Computed values

Crystal; Space group; Case; Method; Remark; Result
Cs; P6₃/mmc; -; DFT (r2SCAN); -; "cell parameter a 5.606 Å; unit-cell parameter c 9.147 Å"
TaN; P-6m2; WC-type structure, in shear on (10-11) along [-12-10], other stresses relaxed; DFT (r2SCAN); this method missed its lab check; "theoretical shear strength at the first true-stress peak 31.6 GPa; τ_ideal/G 0.132"
Ir; Fm3̄m; substrate-free layer, 1.36 nm thick, parallel to the (110) plane, 10 ML thick; DFT (r2SCAN); -; density of states at the Fermi level 1.17 states/(eV atom)
isolated slab with 6 metal-atom layers built from bulk P21/c Hf₀.₅Zr₀.₅O₂ in the (1̄11) orientation; -; Hf and Zr in alternate planes, bare, doped with 2 Gd for Hf and 1 O vacancy per 44 Å² cell, dopants in the outermost cation layer; r2SCAN+rVV10; "not checked against measurements; the k-mesh can miss a band edge; 4f levels left out"; "ionisation energy at the face closer to the dopants 5.66 eV; energy from the valence band maximum to the vacuum level at the far face 6.83 eV; χ (dopant-side surface) 1.77 eV; EA (far face) 2.94 eV; calculated bandgap (counting any surface states) 3.9 eV"
first TS along the Si-N cleavage path for attack of HF on the silicon nitride model cluster Si(NH₂)(OH)₂-NH₂ (solvent: water); -; "3 further explicit waters, etchant at 1 mol/L, associative path; at this point: Si-F forms"; B3LYP-D4/C-PCM; -; "internuclear distance of the scissile Si–N bond to the leaving group 1.863 Å; absolute value of the imaginary frequency 85 cm^-1; Si-F distance (forming bond) 2.600 Å; angle between the incoming and leaving groups at the reaction center 179 deg"
GaAs; F-43m; in tension along [221], other stresses relaxed; DFT (r2SCAN); -; "interatomic distance of the most elongated Ga-As neighbor pair at 0% strain in tension 2.455 Å; interatomic distance of the most elongated Ga-As neighbor pair at 1% strain in tension 2.468 Å; interatomic distance of the most elongated Ga-As neighbor pair at 2.5% strain in tension 2.489 Å; interatomic distance of the most elongated Ga-As neighbor pair at 5% strain in tension 2.526 Å; interatomic distance of the most elongated Ga-As neighbor pair at 7.5% strain in tension 2.566 Å; interatomic distance of the most elongated Ga-As neighbor pair at 10% strain in tension 2.613 Å"
gaseous RuOF⁻; -; quintet, anion of: fluorooxoruthenium; PBE0-D3(BJ)//ωB97X-D3(BJ); a ground state's spin is unsure; triplet–quintet electronic energy gap, E(triplet) − E(quintet) 0.26 eV
amorphous InGaZnO4 of low density (5.53 g/cm³); -; "In atom (bonded to 6 O; 2.72 Å from the defect) at interstitial H (charge +1; as a hydroxyl; nearest metals Ga at 2.4 Å, In at 2.7 Å, Ga at 2.8 Å, Zn at 2.9 Å and Ga at 2.9 Å)"; LAK on r2SCAN geometries; "such values missed their lab check, which had only other elements; a learned potential made the glass; the sign means little, as η is near 1"; nuclear quadrupole interaction constant C_Q(¹¹⁵In) 134 MHz
wurtzite Ga0.75Sc0.25N with In on 2.08% of the cation sites; -; stress-free, one quasi-random Ga35Sc12InN48 cell; r2SCAN+rVV10; -; "effective coordination number of nitrogen 3.9; average length of bonds to N 1.982 Å"
bare Pt(111) surface; -; "O atom (in CO; bonded to C) of the adsorbed product of the step Ru(dmbd)(CO)3 → Ru(dmbd)(CO)2* + CO* (dmbd = 2,3-dimethylbutadiene), coverage 0.94 × 10¹⁴ cm⁻²"; r2SCAN on r2SCAN+rVV10 geometries; "the program warned about the relaxation's electronic state; the product may have lower forms"; "ground-state Bader charge of O -1.09 e; Bader atomic charge q(O) in the core-hole final state, hole charge counted -0.71 e; change in adsorbate Bader electron population from the ground state to the core-hole state (overestimates electron transfer) 0.89"
wurtzite AlN with B on 16.7% of the cation sites and Gd on 16.7% of the cation sites; -; stress-free, one quasi-random Al32B8Gd8N48 cell, single domain; DFT (PBEsol); not checked against measurements; "C11 233 GPa; C12 102 GPa; C13 110 GPa; C33 273 GPa; C44 86 GPa"
a-SiC:H with 42 at.% H (modeled as Si₄₀C₄₄H₆₀); -; reaction Si-H + H2 → Si-H + H2 of one molecule with one Si-H bond, for a single site chosen for its low-energy transition state, bond length 1.49 Å, the Si under attack bound to 1 H and 3 C and the departing H to 1 Si; r2SCAN on r2SCAN+rVV10 geometries; "not checked against measurements; the glass is a bond-switching model"; pre-reactive complex energy relative to the separated reactants (free molecule and empty glass) 0.08 eV
ionizing electron collision that splits a free HBr molecule to give H + Br⁺ + 2e; -; -; PBE0-D3(BJ)//ωB97X-D3(BJ); not checked against measurements; thermodynamic energy threshold E_thr at 0 K 15.37 eV
amorphous In2O3; -; "O atom (bonded to 3 In; 3.28 Å from the defect) at an O vacancy (charge 0; the missing O was bonded to 3 In; nearest metals In at 1.8 Å, In at 1.8 Å, In at 2.5 Å, In at 3.4 Å and In at 3.7 Å)"; DFT (r2SCAN); "not checked against measurements; a learned potential made the glass; with the core hole its sign may differ"; "initial-state O 1s core-level shift (CLS) from the mean O binding energy in the defect-free film 0.28 eV; initial-state chemical shift of the O 1s XPS binding energy from the same atom's defect-free value 0.38 eV"
N(CH₃)₄⁺-assisted Ge–Si cleavage by aqueous OH⁻ in the Ge(SiH₃)(OH)₂-SiH₃ model of SiGe; -; 3 additional explicit water molecules, 1 M preassociated etchant, associative pathway; ωB97M-V/C-PCM//B3LYP-D4; "this method missed its lab check; ωB97M-V's barriers for Ge and SiGe are far above those from measured etch rates"; "Gibbs energy of activation at 25 °C taken as the largest increase from the reactants or any preceding minimum 62.0 kJ/mol; decadic logarithm of the Eyring–Polanyi rate per bond in s⁻¹ at 25 °C with the pre-formed etchant complex at 1 mol dm⁻³ 1.9"
O₂ adsorbed on Si-terminated IrSi(011) (axes b < a < c); -; -; optB88-vdW//rev-vdW-DF2; "the same calculation in rev-vdW-DF2 missed its lab check; some starts fell apart, so it may be short-lived"; "ΔE_ads (negative for stable adsorption) -2.35 eV; ΔEf [H₂O(g)/H₂(g) reference] 2.42 eV"
the reaction AlH2(dmap)* → AlH2* + dmap* on Al/Ni-terminated NiAl(110); -; dmap: 1-dimethylamino-2-propoxide; harmonic transition-state theory on rev-vdW-DF2; "this method missed its lab check on barriers; only an estimate, as no saddle converged"; "log10 of the forward rate constant in s⁻¹ at 200 °C -3.2; log10 of the forward rate constant in s⁻¹ at 300 °C -0.4; log10 of the forward rate constant in s⁻¹ at 400 °C 1.7; log10 of the reverse rate constant in s⁻¹ at 300 °C, per site at unit coverages 6.0; log10 of the probability of reaction per surface impingement from the gas at 300 °C -0.2"
β-Si3N4; P63/m; B on Si's site next to C on Si's site, charge 0, spin 1/2, about C1 symmetry; r2SCAN on HSE06 geometries; -; "net spin magnetization summed over all B sites 0.00 electrons; net spin magnetization summed over all C sites 0.00 electrons; net spin magnetization summed over all N sites 0.99 electrons; net spin magnetization summed over all Si sites 0.01 electrons"
clean W(110) vs. amorphous HfO₂ with 6.7 OH/nm²; -; "initial uptake of tetrakis(dimethylamido)hafnium after the inhibitor pyrrole (100 Pa; a layer with a one-molecule gap in each cell wherever it stays), precursor pressure of 10 Pa"; transition-state theory on optB88-vdW//r2SCAN+rVV10 (no better than guessing on published processes); "r2SCAN+rVV10 missed its lab check on sticking probabilities; first steps on ideal surfaces, not a film's selectivity; one patch of a glass that a learned potential made; this approach missed its lab check on selectivity; uptake on HfO2 is rough; uptake on W(110) may be too low"; log10 of the W(110)/HfO₂ uptake rate ratio at 150 °C -0.2
t-HfO₂ (space group P42/nmc) with 6.25% La on cation sites, 1.56% compensating V_O and 3.12% uncompensated V_O, each per O site; -; stress-free, Hf₃₀La₂O₆₁ SQS supercell, one configuration; DFT (r2SCAN); "not checked against measurements; the tetragonal cell is distorted, and is tetragonal only on average"; one third of the trace of the optical dielectric tensor 5.03
Ni(iPr-dad)2 adsorbed on Ni(111); -; iPr-dad: 1,4-diisopropyl-1,4-diazabutadiene; detailed balance with unit sticking on rev-vdW-DF2; this method missed its lab check on binding energies; "log10 of the rate constant for desorption in s⁻¹ at 200 °C -2.2; log10 of the rate constant for desorption in s⁻¹ at 300 °C 1.8; log10 of the rate constant for desorption in s⁻¹ at 400 °C 4.5"
2H-MoS₂; P6₃/mmc; point defect Fᵢ; DD-RSH-CAM; "a lower state may be missing; this method missed its lab check"; "highest thermodynamically stable charge state 1 e; lowest stable charge state -1 e"
fluorine incorporated in place of oxygen in an amorphous oxide of In, Ga and Zn in the atomic ratio 2:1:2; -; in place of an O atom that was bonded to Zn at 2.00 and 2.10 Å and In at 2.15 and 2.18 Å, Fermi level at the bottom of the conduction band, with 1/2 F₂ and 1/2 O₂ as references; DD-PBE0; "a learned potential made the glass; not checked against measurements; one site in one model"; defect formation energy E^f[X^q] for q = +1 -0.82 eV
Mo(110), with half a layer of O in threefold hollows (2×1); -; "C atom (bonded to 2 H and 2 C; C-C 1.52 Å; one of 3 alike) of intact adsorbed HexSH, coverage 0.89 per nm²"; r2SCAN on r2SCAN+rVV10 geometries; "at best metastable, as a reacted form is lower; the hole is probably overscreened in this small cell"; "Bader atomic charge q(C) in the core-hole final state, hole charge counted -1.06 e; change in adsorbate Bader electron population from the ground state to the core-hole state (overestimates electron transfer) 0.30"